rev-vdW-DF2 gives Si_ad on the (111) face of Pd (most favorable site, 1.7 Si atoms nm⁻²) a z(Si) − z(top atoms of clean surface) of 1.62 Å, a Si–Pd NN distance of 2.29 Å and a QTAIM charge of Si of 0.94 e.

rev-vdW-DF2 gives the transition state for diffusion of Si into the Al-terminated γ-TiAl(110) surface (indices of the four-atom cell, 1.5 Si atoms/nm², between its most stable site up to 2.15 Å deep and that 2.15 to 5 Å deep) (remark: the saddle leads to a state with a displaced host atom) a z(Si) − z(top atoms of clean surface) of -4.13 Å, a Si–Al NN distance of 2.27 Å, a Si–Ti NN distance of 2.41 Å and a QTAIM charge of Si of -2.49 e.